CsRb₂NpF₈ (space group I-4m2) was studied in r2SCAN+U, where its E_f equals -3.34 eV atom⁻¹.